compound	symmetry	theory	theoretical band gap with SOC [eV]
LaScIr	Pnma, #62	r2SCAN	0.00
Sc5CuAu4	P4/mmm, #123	r2SCAN	0.00
CaTaAs2	R-3m	r2SCAN	0.00
Ir2CrAl	P4/mmm, #123	r2SCAN	0.00
GeSbTe3	R3m, #160	r²SCAN+rVV10	0.00
TaGa2Al	I-4m2, #119	r2SCAN	0.00
Ca2Pd5SnGe2	P4/mbm	r2SCAN	0.00
MnPt6Al5	C2/m, #12	r2SCAN	0.00
Ba2PdPtZn6	Fm-3m, #225	r2SCAN	0.00
Rh2AuGe	P4/mmm, #123	r2SCAN	0.00
Y4GaTeS2	P2/m	r2SCAN	0.00
Hf3TiTe8	R-3m	HSE06	0.00
Pd2Pt6Al	P42/mnm	r2SCAN	0.00
HfNbMn	I4mm	r2SCAN	0.00
ordered Ba1.5Ca0.5Sb	Immm, #71	HSE06	0.00
ordered Hf2.5Zr0.5N2	C2/m, #12	r2SCAN	0.00
barium bismuth tantalate (BaBi2Ta2O9)	Cmc2_1, #36	HSE06	3.74
TiV4Ir5	Pmma, #51	r2SCAN	0.00
Cu6MnCm4S10	P-1, #2	r2SCAN	1.54
La2MgAu4Sn	P-3m1, #164	r2SCAN	0.00
Zr2Fe2Ir2GaAl	P-4m2	r2SCAN	0.00
Y3BiP2	P-3m1, #164	HSE06	0.00
LaYSb2	R-3m, #166	HSE06	0.00
La2CuHfS5	Cmc2_1, #36	r2SCAN	0.00